antipolar orthorhombic (Pbca) ZrO2 with Nd on 6.25% of the cation sites and compensating vacancies on 1.56% of the O sites, clamped to the polar phase's (111) plane at -2% biaxial strain, in its own lowest orientation, one quasi-random Zr30Nd2O63 cell by DFT-r2SCAN (remark: not checked against measurements) → total energy relative to the ferroelectric orthorhombic (Pca2_1) film -0.5 meV per formula unit
polar Pca2₁ phase of Hf0.5Zr0.5O2 with 12.5 cat.% Y and compensating vacancies on 3.12% of O sites, polar-phase (001) in-plane lattice, ε_∥ = -2%, this phase in its lowest-energy epitaxial orientation, single quasirandom Hf14Zr14Y4O62 supercell by DFT-r2SCAN (remark: not checked against measurements) → total energy relative to the ferroelectric orthorhombic (Pca2_1) film -23.9 meV per formula unit
monoclinic (P21/c) HfO2 with Ti on 12.5% of the cation sites, clamped to the polar phase's (111) plane at -2% biaxial strain, in its own lowest orientation, one quasi-random Hf28Ti4O64 cell by DFT-PBEsol (remark: not checked against measurements; the monoclinic phase is strongly distorted) → total energy relative to the ferroelectric orthorhombic (Pca2_1) film -14.3 meV per formula unit
polar Pca2₁ phase of HfO2 with 6.25 cat.% Y and compensating vacancies on 1.56% of O sites, polar-phase (111) in-plane lattice, ε_∥ = 0%, this phase in its lowest-energy epitaxial orientation, single quasirandom Hf30Y2O63 supercell by HSE06 on r2SCAN+rVV10 geometries (remark: not checked against measurements) → total energy relative to the ferroelectric orthorhombic (Pca2_1) film 0.0 meV per formula unit